Computed values

Ca$_2$SnGe$_5$Se$_8$ (Cmmm) was studied in r2SCAN+rVV10, where its theoretical band gap equals 0.00 eV.

MgWN$_2$ (R3m) was studied in HSE06, where its theoretical band gap equals 1.45 eV.

SrAuAs (P6$_3$/mmc) was studied in r2SCAN, where its theoretical band gap equals 0.00 eV.

YFe$_5$ (F$\bar{4}$3m) was studied in r2SCAN, where its theoretical band gap equals 0.00 eV.

Within HSE06+D3, CrMoF$_7$ (P$\bar{1}$) is found to have a theoretical band gap of 2.24 eV.

Fr3ScF6 (Fm-3m) was studied in r2SCAN, where its theoretical band gap equals 6.45 eV.

Within HSE06, SrSiF$_6$ (R$\bar{3}$m) is found to have a theoretical band gap of 10.07 eV.

CdZnTe2 (P-4m2) was studied in r2SCAN, where its theoretical band gap equals 1.35 eV.

SrGa$_2$Sn$_3$ (Pmc2$_1$) was studied in r2SCAN, where its theoretical band gap equals 0.13 eV.

BPO$_4$ (C222$_1$) was studied in HSE06, where its theoretical band gap equals 9.00 eV.

B$_{17}$C$_5$ (C2) was studied in HSE06, where its theoretical band gap equals 3.78 eV.

Within HSE06, AgCoBr$_3$ (R3c) is found to have a theoretical band gap of 3.10 eV.